Simulation summary

Calculations on SrZrFe<sub>4</sub>Ge<sub>4</sub> (C2/m, #12) (spin-polarized, FM) with LDA yield a magnetic moment of 0.65 μB per atom. With SCAN, we obtain for LiSeAsS (Cm, #8) (+1% (100) biaxial strain) a calculated band gap of 0.70 eV.